First-principles data

SevenNet-l3i5 (machine-learned potential) run on ReB2-type ruthenium diboride (P6_3/mmc) finished: ΔHf = -0.31 eV per atom
r2SCAN meta-GGA run on LaY2Ni9 (C2/m), Co substituting for Ni (site 3 of 3), 1 in 27 finished: unit cell dimension a = 8.629 Å, cell length b = 4.991 Å, c-axis lattice parameter = 8.557 Å
DFT-LDA run on calcium difluoride(311) surface (Fm-3m), 6.5 Å thick film (remark: doubtful: it includes the strain energy of another functional's geometry) finished: surface energy σ = 1.03 J m⁻² [experimental value: CaF2 (Fm-3m): surface energy 0.45 J/m² (experimental)]
SevenNet-0 (machine-learned potential) run on Sc2Bi5YO12 (P1) finished: B0 = 83 GPa
HSE06 hybrid DFT run on Al2Sc(11-20) surface (P6/mmm), 8.9 Å thick film (remark: doubtful: it includes the strain energy of another functional's geometry) finished: surface energy σ = 1.31 J m⁻²
GGA-PBEsol run on CoCuBaF6 (C2) finished: net spin moment = 0.44 μB per atom
DFT-LDA run on BiPt2Sb (P-6m2), neutral Bi vacancy, 32-atom host supercell, chemical potentials taken from the elemental phases (remark: doubtful: it includes the strain energy of another functional's geometry) finished: formation energy = 2.54 eV
HSE06 hybrid DFT run on La2YSc (R3m), (11-20) surface, 7.0 Å film finished: calculated VBM–CBM gap = 0.00 eV
HSE06 hybrid DFT run on L12 Ir3Nb, Nb-site Cu, 1 out of 8 finished: DOS near EF (about ±0.4 eV) = 0.375 states/eV per atom
r2SCAN meta-GGA run on NiIr3 (P-6m2), neutral Ir vacancy (next to 12 Ir), supercell of 36 atoms finished: avg. 1NN radial relaxation around the defect (+ outward, − inward) = -0.055 Å, maximum change in position of a host atom = 0.066 Å
HSE06+D3(BJ) run on TaOCl2Br (C2/m), Cl-site Se (2-fold site), 1 out of 12 finished: calculated largest spacing between adjacent energy levels near the Fermi level = 2.202 eV, calculated highest occupied to lowest unoccupied eigenvalue gap = 2.202 eV, total spin magnetic moment of the cell = 1 μ_B, largest on-site spin moment = 0.684 μ_B
GGA-PBEsol run on trirutile nickel tantalate(001) surface, 13.5 Å thick film finished: largest on-site spin moment = 1.552 μ_B
r2SCAN meta-GGA run on TaNb2TiC4 (P4/mmm), neutral C vacancy (next to 4 Nb and 2 Ta), supercell of 32 atoms finished: avg. 1NN radial relaxation around the defect (+ outward, − inward) = 0.108 Å, maximum change in position of a host atom = 0.117 Å
r2SCAN+D3(BJ) run on MoWNb2Se8 (P-6m2), Nb-site Ta, 1 out of 6 finished: unit cell dimension a = 3.376 Å, c-axis lattice parameter = 25.86 Å, mean dopant–neighbour distance over the 6 closest atoms = 2.573 Å, relative change in volume per atom = 0.033 %
DFT-LDA run on Al6Cu2AgNi (P3m1) finished: DOS near EF (about ±0.2 eV) = 0.286 states/eV per atom
vdW-DF2 run on LaPt2ZnSi (P4/nmm) finished: DOS near EF (about ±0.2 eV) = 0.746 states/eV per atom
HSE06 hybrid DFT run on CdPb2Te3(001) surface (Immm), 6.6 Å thick film finished: calculated VBM–CBM gap = 0.26 eV
rVV10 run on TaCoTe2 (P21/c), sheet, 2 layers finished: DOS near EF (about ±0.2 eV) = 0.639 states/eV per atom
PET-OMat-S (machine-learned potential) run on Ni3PtCo2(010) surface (Amm2), 7.7 Å thick film finished: surface energy σ = 2.25 J m⁻²
PET-MAD-S 1.6 (machine-learned potential) run on Sr2Ag2In (P4/mbm) finished: ΔHf = -0.36 eV per atom
r2SCAN meta-GGA run on La3B2N4(100) surface (Immm), 5.4 Å thick film (remark: doubtful: the cells may differ in a second way, such as a distortion that only some of them made, so their differences needn't come from the stated change) finished: WF = 3.08 eV
r2SCAN meta-GGA run on Mn4WTi5 (P4/mmm), neutral Mn-on-W antisite, 40-atom host supercell, chemical potentials taken from the elemental phases (remark: doubtful: the cells may be in different spin or electronic states, so their differences needn't come from the stated change) finished: formation energy = -2.47 eV
HSE06+D3 run on InSiS3 (C2/m), two-dimensional crystal, 1 ML (remark: doubtful: this method may have relaxed the cell to another structure than the given one) finished: EA = 4.21 eV
r2SCAN meta-GGA run on Zn2IrY8(110) surface (C2/m), 14.5 Å thick film finished: average nearest-neighbor distance = 2.852 Å, height difference between the highest and lowest nuclei in the film = 14.11 Å, minimum interatomic distance = 2.696 Å